Calculations on a (101)-oriented surface of IrMnLaSi2 [No. 119] (La-terminated, with Ir beneath) with DFT-r2SCAN yield a work function Φ of 2.08 eV. With DFT-r2SCAN, we obtain for a (110)-oriented surface of α-ZrSb2 (Sb-terminated, with 2 Sb beneath) a work function Φ of 4.82 eV. Calculations on a (100)-oriented surface of Ga5Mg2 [No. 139] (terminated by 3 Ga, with MgGa beneath) with DFT-r2SCAN yield a work function Φ of 4.40 eV. Calculations on a (110)-oriented surface of MgSc3O [No. 221] (terminated by 2 Sc, with ScMgO beneath) with DFT-r2SCAN yield a work function Φ of 2.95 eV. Calculations on a (110)-oriented surface of Ni3CoSi8 [No. 221] (Ni2Si4-terminated, with CoNiSi4 beneath) with DFT-r2SCAN yield a work function Φ of 4.86 eV. Calculations on a (110)-oriented surface of B2 W0.5Mo0.5 (WMo-terminated, with WMo beneath) with DFT-r2SCAN yield a work function Φ of 4.70 eV. Calculations on the (001) surface of Nb2(PO4)3 [C2/c] (ending in NbO2 over O) with DFT-r2SCAN yield a work function Φ of 6.04 eV. Calculations on a (100)-oriented surface of Co3Ge4 [No. 12] (terminated by half a plane of Co, with Ge beneath) with DFT-r2SCAN yield a work function Φ of 4.60 eV. With DFT-r2SCAN, we obtain for the (101) surface of La3Ta2N6 [I4/mmm] (ending in half a plane of La over N, La and N) a work function Φ of 1.38 eV. Calculations on the (10-11) surface of Pd3CuAl4 [R3] (ending in PdAl over PdAl and PdAl) with DFT-r2SCAN yield a work function Φ of 4.34 eV. With DFT-r2SCAN, we obtain for the (131) surface of Ti3Mn2RuSi3 [Amm2] (ending in 2 Si over 2 Ti) a work function Φ of 4.54 eV. With DFT-r2SCAN, we obtain for a (10-10)-oriented surface of PtSrAs [No. 194] (terminated by As (out of PtAs), with Pt (out of PtAs) and 2 Sr beneath) a work function Φ of 4.59 eV. Calculations on a (010)-oriented surface of Co3Si4 [No. 12] (Co3Si4-terminated, with Co3Si4 beneath) with DFT-r2SCAN yield a work function Φ of 4.95 eV. Calculations on a (10-11)-oriented surface of Ni4CaB [No. 191] (Ni-terminated, with Ni and 2 Ni beneath) with DFT-r2SCAN yield a work function Φ of 4.54 eV. With DFT-r2SCAN, we obtain for a (0001)-oriented surface of Ti5Sc3N8 [No. 166] (terminated by 4 N, with 4 Ti beneath) a work function Φ of 7.10 eV. Calculations on a (010)-oriented surface of Ta3S2 [No. 39] (S-terminated, with Ta beneath) with DFT-r2SCAN yield a work function Φ of 4.91 eV.